Calculated properties

- gaseous [LiCl]2, name: lithium chloride dimer: binary-encounter-Bethe (BEB) theory on G0W0 levels//ωB97X-D3(BJ) (remark: not checked against measurements) total electron-impact ionization cross section at 12 eV 0.444 Å², total electron-impact ionization cross section at 15 eV 2.53 Å², total electron-impact ionization cross section at 20 eV 5.31 Å², total electron-impact ionization cross section at 30 eV 8.52 Å², total electron-impact ionization cross section at 50 eV 10.5 Å², total electron-impact ionization cross section at 70 eV 10.6 Å²
- gaseous SiMe3(CF3), name: trimethyl(trifluoromethyl)silane: binary-encounter-Bethe (BEB) theory on G0W0 levels//ωB97X-D3(BJ) (remark: not checked against measurements) total electron-impact ionization cross section at 12 eV 0.0915 Å², total electron-impact ionization cross section at 15 eV 1.01 Å², total electron-impact ionization cross section at 20 eV 4.37 Å², total electron-impact ionization cross section at 30 eV 10.0 Å², total electron-impact ionization cross section at 50 eV 15.2 Å², total electron-impact ionization cross section at 70 eV 16.7 Å²
- gaseous NF2Br, name: bromodifluoroamine: binary-encounter-Bethe (BEB) theory on G0W0 levels//ωB97X-D3(BJ) (remark: not checked against measurements) total electron-impact ionization cross section at 12 eV 0.0328 Å², total electron-impact ionization cross section at 15 eV 0.716 Å², total electron-impact ionization cross section at 20 eV 2.07 Å², total electron-impact ionization cross section at 30 eV 4.45 Å², total electron-impact ionization cross section at 50 eV 6.77 Å², total electron-impact ionization cross section at 70 eV 7.55 Å²
- gaseous SnMe2(OH)2, name: dihydroxodimethyltin: binary-encounter-Bethe (BEB) theory on G0W0 levels//ωB97X-D3(BJ) (remark: not checked against measurements) total electron-impact ionization cross section at 12 eV 0.276 Å², total electron-impact ionization cross section at 15 eV 1.56 Å², total electron-impact ionization cross section at 20 eV 4.77 Å², total electron-impact ionization cross section at 30 eV 9.35 Å², total electron-impact ionization cross section at 50 eV 13.2 Å², total electron-impact ionization cross section at 70 eV 14.1 Å²
- gaseous C2H2, name: acetylene: binary-encounter-Bethe (BEB) theory on G0W0 levels//ωB97X-D3(BJ) (remark: not checked against measurements) total electron-impact ionization cross section at 12 eV 0.113 Å², total electron-impact ionization cross section at 15 eV 0.718 Å², total electron-impact ionization cross section at 20 eV 1.64 Å², total electron-impact ionization cross section at 30 eV 3.13 Å², total electron-impact ionization cross section at 50 eV 4.34 Å², total electron-impact ionization cross section at 70 eV 4.57 Å²